Simulation summary

| Compound | System | Functional | Remark | Activation barrier (from the adsorbed state) [eV] |
|---|---|---|---|---|
| clean (110) facet of W | reaction Mo(C6H6)2 → C12H11Mo* + H* (by C-H scission), 1.13 nm² cell | optB88-vdW//r2SCAN+rVV10 | r2SCAN+rVV10 missed its lab check on barriers; crowded by its periodic images; the adsorbed molecule has a nearly broken bond | 1.24 |